Calculated properties

Formula, Method, Crystal density [g/cm³], Decomposition energy (negative if stable) [meV atom⁻¹], Cohesive energy of the solid [eV/atom]
thortveitite-type Cr₂P₂O₇, r2SCAN meta-GGA, 3.57, 92, 5.30